formula & space group & system & method & remark & result \\
\hline
monoclinic HfO2 & P21/c & C on O's site, on the O site with 4 Hf neighbours at a mean 2.20 Å, net spin 1 μB at charge +1 and 0 μB at charge 0, in a metastable form at charge +1 & r²SCAN & one charge is never the lowest (negative U); the spin is unsure; the host also self-traps holes; such barriers missed their lab check, and real ones can be far lower & classical hole-capture energy barrier from the crossing of the configuration-coordinate curves, initial charge 0 0.22 eV; E$_b$ (Marcus), hole capture, q = 0 0.20 eV \\
monoclinic ZrO$_2$ & P2$_1$/c, #14 & oxygen-site tellurium (Te$_\text{O}$), O site with Zr coordination number 3 and average bond distance 2.09 Å, supercell moment 1 μB for charge +3, 0 μB for charge +2, metastable atomic arrangement for charge +3 & HISS & it has rearranged away from the named sites; one charge is never the lowest (negative U); the host also self-traps holes; such barriers missed their lab check, and real ones can be far lower & classical hole-capture energy barrier from the crossing of the configuration-coordinate curves, initial charge +2 0.74 eV; E$_b$ (Marcus), hole capture, q = +2 0.50 eV \\
4H-SiC & - & silicon-site beryllium (Be$_\text{Si}$), Si_h site, net magnetic moment 1 μB when the charge is -1 and 0 μB when it is -2 & HISS & from an extrapolated curve; such barriers missed their lab check, and real ones can be far lower & classical hole-capture energy barrier from the crossing of the configuration-coordinate curves, initial charge -2 0.37 eV \\
wurtzite GaN & - & gallium-site iridium (Ir$_\text{Ga}$), spin state with total moment 0 μB for defect charge +2 and 1 μB for defect charge +1 & DD-r2SCAN & from an extrapolated curve; such barriers missed their lab check, and real ones can be far lower & classical activation energy for electron capture at charge +2, from the CC diagram 0.93 eV \\
beta-Si$_3$N$_4$ & - & silicon-site platinum (Pt$_\text{Si}$), spin state with total moment 1 μB for defect charge +1 and 0 μB for defect charge 0 & DD-r2SCAN & a lower electronic state was found; such barriers missed their lab check, and real ones can be far lower & classical hole-capture energy barrier from the crossing of the configuration-coordinate curves, initial charge 0 0.24 eV; E$_b$ (Marcus), hole capture, q = 0 0.19 eV \\
bixbyite In2O3 & Ia-3 & P on O's site, net spin 1 μB at charge +2 and 0 μB at charge +1 & r²SCAN & it has rearranged away from the named sites; one charge is never the lowest (negative U); such barriers missed their lab check, and real ones can be far lower & classical activation energy for electron capture at charge +2, from the CC diagram 0.00 eV; Marcus activation energy for electron capture by the defect in charge state +2 0.00 eV \\
alpha-quartz SiO$_2$ & - & phosphorus–vacancy defect pair (P$_\text{Si}$–V$_\text{O}$), overall spin moment 0 μB when the defect charge is +3, 1 μB when it is +2, metastable arrangement when it is +3 & DD-r2SCAN & the pair isn't bound at some charges; an unsure charge correction; the carrier changes its orbital on the way; such barriers missed their lab check, and real ones can be far lower & classical hole-capture energy barrier from the crossing of the configuration-coordinate curves, initial charge +2 0.11 eV; E$_b$ (Marcus), hole capture, q = +2 0.13 eV \\
Ga1 In1 O4 Zn1 & P2/m, #10 & indium vacancy (V$_\text{In}$), ordered-cation cell, In site, coordination number 6 (O), d$_{avg}$ = 2.19 Å, M = 1 μB (q = -2), M = 0 μB (q = -3) & r²SCAN & such barriers missed their lab check, and real ones can be far lower & classical activation energy for electron capture at charge -2, from the CC diagram 0.25 eV \\
diamond cubic Si & - & gold–tellurium defect pair (Au$_\text{Si}$–Te$_\text{Si}$), spin state with total moment 1 μB for defect charge 0 and 0 μB for defect charge -1 & HSE & the carrier changes its orbital on the way; such barriers missed their lab check, and real ones can be far lower & classical activation energy for electron capture at charge 0, from the CC diagram 0.02 eV; Marcus activation energy for electron capture by the defect in charge state 0 0.01 eV; E$_b$ (Marcus), hole capture, q = -1 1.03 eV \\
zinc-blende SiGe & - & boron–vacancy defect pair (B$_\text{Ge}$–V$_\text{Si}$), ordered alloy, total magnetic moment 1 μB for q = 0 and 2 μB for q = -1 & DD-r2SCAN & the spin is unsure; from an extrapolated curve; such barriers missed their lab check, and real ones can be far lower & classical activation energy for electron capture at charge 0, from the CC diagram 0.70 eV \\
β-Ga$_2$O$_3$ & C2/m, #12 & oxygen vacancy (V$_\text{O}$), O site with Ga coordination number 3 and average bond distance 1.91 Å, supercell moment 1 μB for charge +1, 0 μB for charge 0, metastable atomic arrangement for charge 0 & HISS & one charge is never the lowest (negative U); such barriers missed their lab check, and real ones can be far lower & classical activation energy for electron capture at charge +1, from the CC diagram 0.05 eV; Marcus activation energy for electron capture by the defect in charge state +1 0.02 eV \\
diamond-cubic Ge & Fd$\bar{3}$m, #227 & substitutional molybdenum impurity (Mo$_\text{Ge}$), spin state with total moment 2 μB for defect charge 0 and 1 μB for defect charge -1 & HISS & the spin is unsure; such barriers missed their lab check, and real ones can be far lower & classical activation energy for electron capture at charge 0, from the CC diagram 0.00 eV; Marcus activation energy for electron capture by the defect in charge state 0 0.00 eV \\